Simulation summary

Crystal; Theory; Calculated minimum vertical band gap [eV]
3R-MoSSe; HSE06@PBE; 2.204